DFT results

Calculations on La6NiI10 (space group P-1) with r2SCAN+rVV10 yield a magnetization M of 0.0 μB/atom. Calculations on ScSn2NbO6 (space group Imm2) with PBEsol yield a volume of 14 Å3/atom.